Within r2SCAN, Er on Al's site in InAlP2 (space group P-4m2) is found to have a net atomic charge of Er from Bader analysis, defect charge state 0 of 1.77 e.